* WSi₂ (space group Fm3̄m): MACE-MPA-0 (machine-learned potential) energy relative to the MoSi₂-type phase 875.1 meV/atom